{"formula": "Al2SSe", "sg": "No. 187", "case": "on the lattice of Ga2SeS", "xc": "HSE06@PBE", "calculated smallest direct gap [eV]": 2.870}
{"formula": "Mo2SSe2Te", "sg": "No. 156", "case": "-0.75% biaxial strain in the (0001) plane", "xc": "GW (G0W0 from PBE)", "remark": "doubtful", "calculated smallest direct gap [eV]": 1.667}